{"formula": "amorphous 5:1:3 indium-gallium-zinc oxide", "case": "O atom (neighbours Zn at 1.96 Å (which has 4 O), In at 2.09 Å (6 O), In at 2.17 Å (3 O), In at 2.55 Å (6 O); 4.23 Å from the defect) at an O vacancy holding one H (charge 0; as H on metal; the missing O was bonded to 2 In, 1 Ga and 1 Zn; nearest metals Ga at 2.0 Å, In at 2.1 Å, In at 2.2 Å, Zn at 2.4 Å and In at 3.4 Å)", "xc": "LAK on r2SCAN geometries", "remark": "not checked against measurements; a learned potential made the glass; this form is never the stable one in HSE06", "isotropic ¹⁷O hyperfine coupling [MHz]": -28.8, "principal ¹⁷O hyperfine value (smallest in size) [MHz]": -18.9, "principal ¹⁷O hyperfine value (middle in size) [MHz]": -19.1, "principal ¹⁷O hyperfine value (largest in size) [MHz]": -48.5}
{"formula": "the reaction Mo(NH)Br* → Mo(NH)* + Br* on Mo/N-terminated β-Mo2N(001)", "xc": "RPBE//rev-vdW-DF2", "remark": "this method puts whole depositions too far uphill; the program warned about an electronic state", "reaction energy (each species adsorbed separately) [eV]": 0.79}
{"formula": "glassy InGaZnO4", "case": "O atom (bonded to 2 Ga and 1 Zn; 2.94 Å from the defect) at an O vacancy (charge +2; the missing O was bonded to 2 In and 1 Ga; nearest metals In at 2.3 Å, In at 2.5 Å, Ga at 3.0 Å, In at 3.2 Å and Ga at 3.4 Å)", "xc": "LAK on r2SCAN geometries", "remark": "such values missed their lab check; a learned potential made the glass", "quadrupole coupling C_Q of ¹⁷O [MHz]": 4.29}
{"formula": "(001)Si/SiO2 structure (model no. 2)", "case": "O atom (bonded to 2 Si at 1.62 Å with an angle of 132°; 3.2 Å from the defect's centre; 4.8 Å into the amorphous SiO2 from the interface) at interstitial H (charge -1; 3.8 Å into the amorphous SiO2 from the interface) in a stack", "xc": "r2SCAN ΔSCF on HSE06 geometries", "remark": "atoms' shifts narrowly missed their lab check; one small model of the interface", "core-level O 1s binding-energy shift (relative to the mean line inside the amorphous SiO2 without the defect) [eV]": -0.56}
{"formula": "monoclinic hafnium(IV) oxide", "case": "Mn substitutional on Hf", "xc": "HSE", "remark": "this charge state isn't settled", "distance from the Mn atom to its nearest neighbour, O (charge +3) [Å]": 1.80, "displacement of the Mn atom from the lattice site (charge +3) [Å]": 0.42, "distance from the Mn atom to its nearest neighbour, O (charge +1) [Å]": 1.83, "displacement of the Mn atom from the lattice site (charge +1) [Å]": 0.30, "distance from the Mn atom to its nearest neighbour, O (charge 0) [Å]": 1.83, "displacement of the Mn atom from the lattice site (charge 0) [Å]": 0.28}
{"formula": "pristine (100) surface of TiN", "case": "reaction Ru(tmm)(CO)3 → Ru(tmm)(CO)2* + CO* (Ru(tmm)(CO)3 = tricarbonyl(trimethylenemethane)ruthenium) at a full inhibitor layer of pivalic acid (bound by tBuCOOH → C5H9O2* + ½ H2; 3.9 per nm²), slab cell with a surface area of 1.78 nm²", "xc": "r2SCAN+rVV10", "remark": "not checked against measurements; from a constrained structure, not a true saddle; the reference layer relaxed to a lower form", "transition-state energy (relative to the separated reactants) [eV]": 5.45, "shift of the transition-state energy by the inhibitor (inhibited less uninhibited surface, each at its best site) [eV]": 6.22}
{"formula": "rutile germanium(IV) oxide", "case": "N substitutional on O, charge +2, spin 1/2, about C1 symmetry, nucleus: Ge with 5 O at 1.76 to 2.18 Å and 1 N at 1.86 Å, 1.86 Å from the atom with the most spin", "xc": "HSE", "remark": "this charge is never the stable one; the isotropic part lacks core polarization", "principal ⁷³Ge hyperfine value (smallest in size) [MHz]": 14.9, "principal ⁷³Ge hyperfine value (middle in size) [MHz]": 15.2, "principal ⁷³Ge hyperfine value (largest in size) [MHz]": 15.5}
{"formula": "tantalum(V) bromide (TaBr5)", "sg": "Pnma, no. 62", "xc": "optB88-vdW//rev-vdW-DF2", "remark": "not checked against measurements", "harmonic enthalpy of formation at 298 K (from solid Ta and Br2 gas at 1 bar) [eV/atom]": -1.246}
{"formula": "zinc-blende SiGe", "sg": "F-43m", "case": "Pd on Si's site, an ordered alloy, in its lowest form at each charge", "xc": "HSE", "remark": "the same atoms are lower as another defect; the spin is unsure; not checked against measurements", "lowest principal value of the elastic dipole (positive if it expands the crystal) (charge 0) [eV]": -4.4, "middle principal value of the elastic dipole (positive if it expands the crystal) (charge 0) [eV]": -4.4, "highest principal value of the elastic dipole (positive if it expands the crystal) (charge 0) [eV]": 9.4}
{"formula": "gaseous VH4⁺", "case": "rearranged, cation of: vanadium tetrahydride", "xc": "ωB97M-V//ωB97X-D3(BJ)", "ground-state spin multiplicity": 3}
{"formula": "amorphous In-Ga-Zn oxide (In:Ga:Zn = 10:1:1)", "case": "O atom (bonded to 3 In; 1.92 Å from the defect) at interstitial H (charge -1; as a hydroxyl; nearest metals Ga at 2.4 Å, In at 2.8 Å, In at 3.0 Å, In at 3.1 Å and In at 3.1 Å)", "xc": "r²SCAN", "remark": "not checked against measurements; a learned potential made the glass; metals trap two of the electrons, and in HSE06 such forms are almost never as stable as charge +1; includes a lasting rearrangement of the glass; without the cell's charged background, about 0.2 eV higher per unit of positive charge; with the core hole its sign may differ", "initial-state O 1s binding-energy shift (relative to its element's mean in the defect-free film) [eV]": -0.18, "initial-state O 1s binding-energy shift (relative to the same atom without the defect) [eV]": 0.21}
{"formula": "reaction Mo(CH2CHCH2)Cp(CO)2* → Mo(cyclo[CCHCHCHCH])(CH2CHCH2)(CO)2* + H* on Mo(110) precovered with 1.7 (Cp) per nm²", "case": "lateral cell area: 1.75 nm²", "xc": "RPBE//rev-vdW-DF2", "remark": "an adsorbed state may be short-lived", "activation barrier from the adsorbed reactant [eV]": 1.71}
{"formula": "gas-phase dissociative ionization e⁻ + SnCl4(thf) → SnCl3(thf)⁺ + Cl + 2 e⁻", "case": "thf: tetrahydrofuran", "xc": "r2SCAN-D4//ωB97X-D3(BJ)", "remark": "not checked against measurements", "thermochemical threshold energy at 0 K [eV]": 10.21}
{"formula": "gas-phase reaction Te(iPr)2 + HF → Te(iPr)F + C3H8", "xc": "ωB97M(2)//PBE0-D3(BJ)", "remark": "not checked against measurements", "reaction enthalpy at 298 K [kJ/mol]": 10.8}
{"formula": "gas-phase reaction Zn(OEt)2 + H2S → Zn(OEt)(SH) + EtOH", "xc": "CCSD(T)//PBE0-D3(BJ)", "remark": "not checked against measurements", "reaction enthalpy at 298 K [kJ/mol]": -52.1}
{"formula": "Si-O bond breaking by HF2⁻(aq) in SiO2 modeled as a Si(OH)3-OSiH3 cluster", "case": "no further explicit waters, etchant at 1 mol/L, associative path", "xc": "ωB97M-V/SMD//B3LYP-D4", "remark": "this method missed its lab check; with so few waters the separated reactants lie too high, so the etchant seems too reactive", "Gibbs energy barrier at 25 °C (largest rise from the reactants or any minimum reached first) [kJ/mol]": 35.7, "log10 of the Eyring rate per bond in s⁻¹ (25 °C, 1 mol/L of etchant)": 6.5, "log10 of the second-order Eyring rate constant per bond in L mol⁻¹ s⁻¹ (25 °C, dilute limit)": 7.9}